Simulation summary

We ran r2SCAN on r2SCAN+rVV10 geometries on a surface Ta atom (bonded to 10 Ta, and to N of the adsorbate; 0.1 Å above the adsorbate-free surface's top heavy atom; one of 2 alike) beside the adsorbed product of the step N2H4 → NHNH2* + H* (N2H4 dissociates at a bond to H) on uncovered (110) face of tantalum (adsorbed at a surface density of 0.81 × 10¹⁴ per cm²) (remark: the product may have lower forms) and found that its atoms-in-molecules (AIM) charge on Ta in the ground state is 0.26 e, its final-state partial charge on Ta from Bader analysis, including the charge of the core hole is -0.46 e and its spread of the Ta 4f7/2 initial-state shifts across like atoms (highest minus lowest) is 0.15 eV. When a surface W atom (bonded to H and 10 W; 0.1 Å below the adsorbate-free surface's top heavy atom) beside the adsorbed product of the step Ta(NMe2)5 → Ta(NMe2)4* + NMe2* on uncovered (110) face of tungsten (adsorbed at a surface density of 0.88 × 10¹⁴ per cm²) is calculated with r2SCAN on r2SCAN+rVV10 geometries (remark: the product may have lower forms), the atoms-in-molecules (AIM) charge on W in the ground state is -0.02 e and the final-state partial charge on W from Bader analysis, including the charge of the core hole is -0.60 e.